Computed values

Formula  Symmetry  Functional  Result
Ba3Te2Se  Immm  r2SCAN+rVV10  Bader volume averaged over Ba sites 29.4 Å3; Bader volume averaged over Te sites 54.9 Å3; Bader volume averaged over Se sites 46.5 Å3
K3AgMg2Cl9  C2/m  r2SCAN+rVV10  energy above the hull (EAH) 59 meV atom⁻¹; atomisation energy per atom 3.33 eV/atom; crystallographic density Dx 2.66 g/cc
LuHS  P-6m2  DFT-r2SCAN  main component Vzz of the EFG tensor at Lu 8.25 ×10²¹ V/m²; η of the EFG at Lu 0.00; Lu NQCC (absolute value) 696 MHz; highest ν_NQR(Lu) 149 MHz; main component Vzz of the EFG tensor at H -0.61 ×10²¹ V/m²; η of the EFG at H 0.00
Sr2CaAmO6  P21/c  DFT-r2SCAN  saturation magnetic polarisation Js 0.23 T
PdCu5Zn4  C2/m  DFT-r2SCAN  B0 142 GPa
ZnNb2Se4  C2/m  DFT-r2SCAN  stiffness coefficient c46 -2.1 GPa
Ti2Mo  Pnma  DFT-r2SCAN  ωp 2.86 eV; √⟨v_F²⟩ 2.11 ×10⁵ m/s; ρλ 14.2 ×10⁻¹⁶ Ω m²; smallest principal plasma frequency 2.67 eV; largest principal value of ωp 2.99 eV; resistivity–mean free path product along the best axis 13.1 ×10⁻¹⁶ Ω m²
Ca4P6O19  P-1  DFT-r2SCAN  shear elastic modulus 32.0 GPa; modulus of elasticity in tension 83.2 GPa; Poisson's ratio ν 0.30; crystallographic density Dx 2.89 g/cc; bulk modulus of elasticity 68.5 GPa; universal anisotropic index 0.96
C8H7BrClNO  P21/c  r2SCAN+rVV10  main component Vzz of the EFG tensor at O -14.6 ×10²¹ V/m²; η of the EFG at O 0.32; O NQCC (absolute value) 9.05 MHz; highest ν_NQR(O) 2.66 MHz; main component Vzz of the EFG tensor at N -7.10 ×10²¹ V/m²; η of the EFG at N 0.44
Na3TcCl7  Cm  r2SCAN+rVV10  largest spin magnetic moment in an atom-centered sphere 2.06 Bohr magnetons
ordered La2Sn0.5Ge0.5  P21/m  DFT-r2SCAN  shear elastic modulus 21.4 GPa; modulus of elasticity in tension 55.5 GPa; Poisson's ratio ν 0.30; crystallographic density Dx 6.52 g/cc; bulk modulus of elasticity 44.3 GPa; universal anisotropic index 0.56
Tl2MgVCl6  P21/c  r2SCAN+U  main component Vzz of the EFG tensor at Tl 3.61 ×10²¹ V/m²; η of the EFG at Tl 0.70; main component Vzz of the EFG tensor at Mg 0.066 ×10²¹ V/m²; η of the EFG at Mg 0.38; Mg NQCC (absolute value) 0.315 MHz; highest ν_NQR(Mg) 0.092 MHz